compound & symmetry & experiment & functional & result \\
\hline
GeO4Ti & Cmmm & - & DFT-r2SCAN & ρ_calc 5.143 g/cm3; average nearest-neighbor distance 1.909 angstrom; unit-cell parameter a 6.389 angstrom; b-axis length 6.425 angstrom; cell length c 2.902 angstrom; average of the 6 shortest interatomic distances from the Ti site 1.953 angstrom \\
Cu3Au-type GePt3 & - & - & DFT-r2SCAN & ρ_calc 17.95 g/cm3; average nearest-neighbor distance 2.781 angstrom; unit-cell parameter a 3.933 angstrom; average of the 12 shortest interatomic distances from the Pt site 2.781 angstrom \\
LiScO2 & I41/amd & a = 4.182, c = 9.318 Å (tetragonal, α-LiFeO2 type, X-ray diffraction) & DFT-r2SCAN & ρ_calc 3.419 g/cm3; average nearest-neighbor distance 2.104 angstrom; unit-cell parameter a 4.192 angstrom; cell length c 9.277 angstrom; average of the 6 shortest interatomic distances from the Sc site 2.113 angstrom \\
SrSiTeO6 & P-6c2 & - & DFT-r2SCAN & ρ_calc 4.878 g/cm3; average nearest-neighbor distance 1.896 angstrom; unit-cell parameter a 4.948 angstrom; cell length c 10.90 angstrom; average of the 6 shortest interatomic distances from the Sr site 2.530 angstrom \\
GeLaRh & P4/nmm & - & DFT-r2SCAN & ρ_calc 7.890 g/cm3; average nearest-neighbor distance 2.736 angstrom; unit-cell parameter a 4.228 angstrom; cell length c 7.403 angstrom; average of the 4 shortest interatomic distances from the Rh site 2.544 angstrom \\
AgGaSe4Si & I-4 & AgGaSe4Si (orthorhombic): density 5.003 g/cm³ (180 K, calculated from X-ray cell) & DFT-r2SCAN & ρ_calc 4.984 g/cm3; average nearest-neighbor distance 2.364 angstrom; unit-cell parameter a 5.811 angstrom; cell length c 10.29 angstrom; average of the 4 shortest interatomic distances from the Ga site 2.432 angstrom \\
HfPd2Zr & Pmmm & - & DFT-PBEsol & ρ_calc 11.16 g/cm3; average nearest-neighbor distance 2.819 angstrom; unit-cell parameter a 3.125 angstrom; b-axis length 3.280 angstrom; cell length c 7.001 angstrom; average of the 12 shortest interatomic distances from the Pd site 2.971 angstrom \\
N5ScY4 & I4/m & - & DFT-HSE06 & ρ_calc 5.615 g/cm3; average nearest-neighbor distance 2.360 angstrom; unit-cell parameter a 7.598 angstrom; cell length c 4.822 angstrom; average of the 6 shortest interatomic distances from the Y site 2.418 angstrom \\
Al3In2P5 & R-3m & - & DFT-r2SCAN & ρ_calc 4.311 g/cm3; average nearest-neighbor distance 2.574 angstrom; unit-cell parameter a 3.697 angstrom; cell length c 45.44 angstrom; average of the 6 shortest interatomic distances from the P site 2.621 angstrom \\
AlO6Sc2Y & R-3 & - & DFT-r2SCAN & ρ_calc 4.251 g/cm3; average nearest-neighbor distance 1.995 angstrom; unit-cell parameter a 5.475 angstrom; cell length c 13.62 angstrom; average of the 6 shortest interatomic distances from the Sc site 2.155 angstrom \\
C5Si3Zr2 & I-4m2 & - & DFT-r2SCAN & ρ_calc 4.306 g/cm3; average nearest-neighbor distance 1.989 angstrom; unit-cell parameter a 3.249 angstrom; cell length c 23.88 angstrom; average of the 4 shortest interatomic distances from the Zr site 2.154 angstrom \\
CuN2Ta & P4/mmm & - & DFT-r2SCAN & ρ_calc 11.28 g/cm3; average nearest-neighbor distance 2.090 angstrom; unit-cell parameter a 3.098 angstrom; cell length c 4.180 angstrom; average of the 6 shortest interatomic distances from the Cu site 2.157 angstrom \\
Ba3CaO4 & Pm-3m & - & DFT-r2SCAN & ρ_calc 5.420 g/cm3; average nearest-neighbor distance 2.704 angstrom; unit-cell parameter a 5.407 angstrom; average distance d_avg from Ba to the 6 nearest atoms 2.704 angstrom; average distance d_avg from Ca to the 6 nearest atoms 2.704 angstrom \\
Al3CN2Zr6 & C2/m & - & DFT-r2SCAN & ρ_calc 5.547 g/cm3; average nearest-neighbor distance 2.457 angstrom; unit-cell parameter a 5.648 angstrom; b-axis length 9.782 angstrom; cell length c 7.484 angstrom; angle between the a and c axes of the conventional cell 104.6 degrees \\
AgAuCuTe4V & P222 & - & DFT-HSE06 & ρ_calc 6.321 g/cm3; average nearest-neighbor distance 2.598 angstrom; unit-cell parameter a 6.083 angstrom; b-axis length 6.186 angstrom; cell length c 6.490 angstrom; average distance d_avg from Ag to the 4 nearest atoms 2.750 angstrom \\
Se8SnTa2W & P3m1 & - & r2SCAN+rVV10 & ρ_calc 7.905 g/cm3; average nearest-neighbor distance 2.612 angstrom; unit-cell parameter a 3.482 angstrom; cell length c 25.93 angstrom; average of the 6 shortest interatomic distances from the Sn site 2.674 angstrom \\